Formula, System, Theory, Remark, ¹¹⁵In C_Q [MHz], EFG tensor asymmetry
amorphous InGaZnO4 of low density (5.53 g/cm³), "In atom (bonded to 5 O; 3.04 Å from the defect) at an O vacancy (charge 0; the missing O was bonded to 3 In and 1 Ga; nearest metals In at 2.2 Å, Ga at 2.2 Å, In at 2.4 Å, In at 2.8 Å and In at 3.0 Å)", DFT (r2SCAN), "such values missed their lab check, which had only other elements; a learned potential made the glass; the sign means little, as η is near 1", 74, 0.96